Zr₅AgSb₃ (No. 193) by PBE -> calculated energy band gap 0.0 eV
MgCdZn₂S₄ (No. 156), (0001)-plane biaxial strain: -1% by PBEsol -> calculated energy band gap 1.6 eV
CaAu₂ZrS₄ (No. 7) by PBE -> calculated energy band gap 1.2 eV
HfTi₂SiO₈ (No. 6), uniaxial strain ∥ [010]: +3% by PBE0 -> calculated energy band gap 4.1 eV